DFT results

Calculations on C_N (next to 6 Ti) in Ti3InN4 (Pm-3m) (1 in 16) with DFT-PBEsol yield a unit-cell edge length a of 4.338 Å, a ⟨d⟩ from the doped site to its 6 NNs of 2.130 Å and a relative change in mean atomic volume of 0.375 %.